SiI2N(C(CH3)(NCH(CH3)2))(CH(CH3)2)/NiSi2(111) (Si-terminated) / optB88-vdW//rev-vdW-DF2 (remark: the same calculation in rev-vdW-DF2 missed its lab check) / formation energy, gas references CH4, NH3, SiH4, HI and H2 3.25 eV
amorphous Ga-Zn oxide (Ga:Zn = 5:1), Ga atom (bonded to 4 O; 3.04 Å from the defect) at an O vacancy (charge +2; the missing O was bonded to 2 Ga and 2 Zn; nearest metals Ga at 2.2 Å, Ga at 2.4 Å, Zn at 2.5 Å, Zn at 2.7 Å and Ga at 3.0 Å) / LAK on r²SCAN geometries (remark: such values missed their lab check; a learned potential made the glass; includes a lasting rearrangement of the glass; the sign means little, as η is near 1) / ⁷¹Ga C_Q 14.8 MHz
hydroxylated α-cristobalite SiO2(101) (single silanols, 4.9 OH/nm²), C atom (in C3H9HfO3; bonded to 3 H and O; one of 3 alike) of the adsorbed product of the step O-H* + Hf(OMe)4 → O-Hf(OMe)3* + MeOH, surface coverage 0.61 nm⁻² / r²SCAN ΔSCF on r²SCAN+rVV10 geometries (remark: not checked against measurements; the product may have lower forms) / C 1s XPS chemical shift from C bound to 3 H and one O in gas-phase hafnium(IV) methoxide 0.04 eV / initial-state part of the C 1s shift (relative to C bonded to 3 H and O in gaseous Hf(OMe)4) 0.67 eV / final-state (screening) part of the C 1s shift (relative to C bonded to 3 H and O in gaseous Hf(OMe)4) -0.63 eV
amorphous InGaZnO4 quenched at 3 K/ps, Ga atom (bonded to 4 O; 3.41 Å from the defect) at interstitial H (charge -1; as a hydroxyl; nearest metals Ga at 2.4 Å, In at 2.4 Å, Zn at 2.4 Å, In at 2.7 Å and Ga at 3.4 Å) / DFT (r2SCAN) (remark: not checked against measurements; a learned potential made the glass; metals trap two of the electrons, and in HSE06 such forms are almost never as stable as charge +1; includes a lasting rearrangement of the glass; without the cell's charged background, about 0.2 eV higher per unit of positive charge; with the core hole its sign may differ) / ΔE_B(Ga 1s, initial state) with respect to the pristine-film Ga average 0.13 eV / Ga 1s BE shift (initial state only, same atom, defective minus pristine) -0.06 eV
AlCV2 (P63/mmc, #194), Si_i diffusion / RPBE on r²SCAN geometries (remark: not checked against measurements) / migration barrier within the (001) plane 0.34 eV / upper bound on the migration barrier for three-dimensional diffusion 4.94 eV / transition-state solution energy of Si, highest saddle, vs. elemental bulk Si 3.21 eV
aqueous cleavage of the Sb-O bond of Sb(OH)2-OSb(OH)2 (a cluster model of the native oxide of a III-V compound of Sb) by H2O2 (keeping its O-O bond), explicit solvation by 3 further H2O, 1 mol dm⁻³ etchant, by an associative mechanism / ωB97M-V/C-PCM//B3LYP-D4 (remark: this method missed its lab check) / free energy of the pre-reaction complex with respect to the isolated reactants at 25 °C 21.8 kJ mol⁻¹ / Gibbs free energy of the first transition state (Sb-O bond formation and 2 H transfers) relative to the separated reactants at 25 °C 73.3 kJ mol⁻¹ / Gibbs free energy change for forming the intermediate adduct from the separated reactants at 25 °C 26.5 kJ mol⁻¹ / Gibbs free energy change from the separated reactants to the product complex at 25 °C 38.8 kJ mol⁻¹
polar orthorhombic (Pca21) HfO2 with Sc on 6.25% of the cation sites, compensating vacancies on 1.56% of the O sites and uncompensated vacancies on 1.56% of the O sites, stress-free, one quasi-random Hf30Sc2O62 cell / hybrid DFT (HSE06) (remark: not checked against measurements) / Hill average of the bulk modulus, K_H 213 GPa / Hill-averaged shear modulus 110 GPa
amorphous In-Zn oxide (In:Zn = 1:2), O atom (bonded to 4 In at 2.11 to 2.27 Å), defect-free, quenched sample 2 / HSE06 on r²SCAN geometries (remark: such values missed their lab check; a learned potential made the glass) / NQCC C_Q for ¹⁷O 2.56 MHz
wurtzite GaN (P63mc), interstitial Ca, in the lowest form on its migration path / hybrid DFT (HSE06) (remark: not checked against measurements) / lowest principal value of the defect elastic dipole, q = +2, Fermi energy at the valence-band maximum (expansion positive) 17.5 eV / middle eigenvalue of the elastic dipole tensor, charge state +2, E_F at the valence band maximum (positive for lattice expansion) 27.7 eV / highest elastic dipole principal value for the defect with charge +2, Fermi level at the top of the valence band (expansion positive) 27.7 eV
surface reaction MoNCl2(ads) → MoNCl(ads) + Cl(ads) on the Mo/N-terminated (001) plane of β-Mo2N / optB88-vdW//rev-vdW-DF2 (remark: this method puts whole depositions too far uphill) / energy of reaction with all species adsorbed separately -0.21 eV
C (Fd-3m), O on C's site next to a vacancy of C, charge -1, spin 3/2, about Cs symmetry, nucleus: C with 3 C at 1.48 Å, with the most spin / r²SCAN on HSE06 geometries (remark: the ground state is unsure) / N↑ − N↓ in the atom's Voronoi cell 0.654 electrons
gas-phase dissociative ionization e⁻ + GaMeBr2 → GaBr2⁺ + CH3 + 2 e⁻ / B2GP-PLYP-D3(BJ)//ωB97X-D3(BJ) (remark: not checked against measurements) / E_th (thermochemical, 0 K) 10.83 eV
gaseous SiMe(OH)3, name: trihydroxy(methyl)silane / ωB97M-V//ωB97X-D3(BJ) (remark: not checked against measurements) / vertical IP 11.19 eV / adiabatic ionisation energy 9.93 eV
BN (F-43m, #216), B-on-N antisite defect, charge -2, atom: N with 4 B at 1.52 to 1.60 Å, 2.6 Å from the defect / PBEsol ΔSCF on r²SCAN geometries (remark: such values missed their lab check) / N 1s core-electron binding energy shift (ΔCEBE) relative to the pristine lattice -1.62 eV
the reaction Cu(P(CH3)3)* → Cu* + P(CH3)3* on Al-terminated θ-CuAl2(001) precovered with 10.9 Al per nm², 1.46 nm² cell / rev-vdW-DF2 (remark: this method missed its lab check on clean surfaces' barriers) / reaction barrier measured from the adsorbed reactant 0.71 eV / transition-state energy relative to the separately adsorbed products 0.64 eV / ΔΔE_TS (covered − clean, each vs. gas phase) -0.46 eV
reaction IrH(PF3)4(g) + e⁻ → Ir(PF3)4⁺(g) + H⁻(g) + e⁻ / ωB97M-V//ωB97X-D3(BJ) (remark: not checked against measurements) / E_th (thermochemical, 0 K) 9.85 eV
Ti (P63/mmc, #194), Sc_Ti at the prismatic ⟨a⟩ edge dislocation, 1/3⟨11-20⟩(1-100) slip system, line direction ξ = [0001], 1 defect per 9.2 Å of line length / DFT (PBEsol) / distance between Sc and its closest neighboring atom at the core 2.83 Å / q_Löwdin(Sc) at the dislocation core 0.17 e / distance of the lowest-energy site from the dislocation core centre 3.3 Å / percentage excess in Voronoi volume at its preferred site in the pristine core 10.2 %
bare Ru(0001) slab, Cl atom (in Cl2Si; bonded to Si) of reacted Si2Cl6 (split into ClSi (on Ru), 3 × Cl (on Ru) and Cl2Si (on Ru)), surface coverage 0.99 nm⁻² / RPBE ΔSCF on r²SCAN+rVV10 geometries (remark: not checked against measurements; other products may be lower) / Cl 2p3/2 XPS chemical shift referenced to Cl bonded to Si in the free Si2Cl6 molecule after addition of the adsorbate-free surface's work function -2.42 eV
gaseous InF2Cl, name: chlorodifluoroindium / r²SCAN-D4//ωB97X-D3(BJ) (remark: not checked against measurements) / vertical IP 12.12 eV / adiabatic ionisation energy 11.66 eV / vertical EA 1.34 eV / adiabatic electron affinity 2.54 eV / first VDE of the corresponding monoanion 3.52 eV
Ir(cyclo[CH2CHCHCHCHCH])(EtCp) adsorbed on Ir(211) / rev-vdW-DF2 / shortest Ir(adsorbate)–Ir(surface) bond length 2.58 Å / shortest interfacial C–Ir bond, adsorbate C to surface Ir 2.15 Å / longest C-C bond length in the adsorbate 1.54 Å / maximum Ir–C bond distance in the adsorbate 2.28 Å
diamond cubic Si (Fd-3m), Pt on Si's site next to interstitial C, charge -1, spin 1/2, about Cs symmetry, nucleus: Si with 4 Si at 2.33 to 2.37 Å, 3.29 Å from the atom with the most spin, mean of 2 alike / PBEsol on HSE06 geometries (remark: another electronic state than HSE06's) / N↑ − N↓ in the atom's Voronoi cell 0.007 electrons
gaseous GeBr3I, name: tribromoiodogermane / ωB97M-V//ωB97X-D3(BJ) / vertical IP 10.01 eV
gaseous CF3COF, name: trifluoroacetyl fluoride / B2GP-PLYP-D3(BJ)//ωB97X-D3(BJ) (remark: not checked against measurements) / first VDE of the corresponding monoanion 1.84 eV
free-standing (101) slab of polar orthorhombic (Pca21) HfO2 with 8 cation layers, c as the polar axis, 1×2 slab, 1 O²⁻ removed from the negative side and placed on the positive side in each 73 Å² cell / r²SCAN+rVV10 (remark: not checked against measurements) / percent change in the distance between cation planes 1 and 2 with respect to the bulk (counting from the positively polarized surface) -20.5 % / percent change in the distance between cation planes 2 and 3 with respect to the bulk (counting from the positively polarized surface) 9.6 % / percent change in the distance between cation planes 3 and 4 with respect to the bulk (counting from the positively polarized surface) -1.4 % / percent change in the distance between cation planes 4 and 5 with respect to the bulk (counting from the positively polarized surface) 0.2 % / percent change in the distance between cation planes 5 and 6 with respect to the bulk (counting from the positively polarized surface) -0.5 % / percent change in the distance between cation planes 6 and 7 with respect to the bulk (counting from the positively polarized surface) 3.8 %